- CdZn2HgSe3Te (Cm): LDA (remark: doubtful: it includes the strain energy of another functional's geometry) energy of mixing ΔE_mix (reference states: CdHg3Se3Te and CdZn3Se3Te, both in space group R3m) 5.077 meV atom⁻¹